First-principles data

| Compound | Case | Theory | Remark | Electronic energy change on forming the reactant complex from the isolated reactants [kJ/mol] | Electronic activation energy ΔE‡ for breaking the Zr–O bond, referenced to infinitely separated reactants [kJ/mol] | Electronic energy of the post-reactive complex measured from the reactants at infinite separation [kJ/mol] |
|---|---|---|---|---|---|---|
| Zr–O bond cleavage in Zr(OH)3-OZr(OH)3 (a cluster model of ZrO2) by OH⁻ in aqueous solution | extra explicit H2O: 6, etchant: 1 mol/L, reaction type: hydrolysis | ωB97M-V/SMD//B3LYP-D4 | this method missed its lab check; includes the metal's uptake of water; the metal may hold too few waters; forms with a further bridge, which can be much lower, were left out | -221.5 | -161.5 | -183.0 |